Simulation summary

rhombohedral B$_{2}$PSb (space group R3m, #160), +0.5% uniaxial strain along [0001] / CAM-B3LYP / calculated smallest direct gap 4.989 eV
orthorhombic Sb$_{2}$SiO$_{5}$ (space group Cmc2$_{1}$, #36) / hybrid DFT (HSE06) (remark: doubtful: it relaxed to a cell whose proportions differ from the given one's by over 8%) / calculated smallest direct gap 4.429 eV / hole mass (harmonic mean over directions) 3.261 m_e
trigonal CsPbIrH$_{6}$ (space group P3m1, #156) / DFT (LDA) / calculated smallest direct gap 2.228 eV
triclinic TlTeS (space group P1, #1), +0.75% biaxial strain in the (001) plane / rev-vdW-DF2 / calculated smallest direct gap 0.657 eV
tetragonal ordered ZnSn$_{0.5}$Ge$_{0.5}$P$_{2}$ (space group I$\bar{4}$, #82) / GW (G0W0 from HSE06) / calculated smallest direct gap 2.194 eV
tetragonal ordered Cd$_{0.2}$Hg$_{0.8}$Se (space group I$\bar{4}$, #82) / B1WC / calculated smallest direct gap 0.371 eV
monoclinic MgAg$_{2}$SnSSe$_{3}$ (space group Cm, #8) / DFT (r2SCAN) / calculated smallest direct gap 0.558 eV
tetragonal Ag$_{2}$TeI$_{4}$ (space group I4/m, #87), +1.6% biaxial strain in the (100) plane / v2-sregTM / calculated smallest direct gap 1.761 eV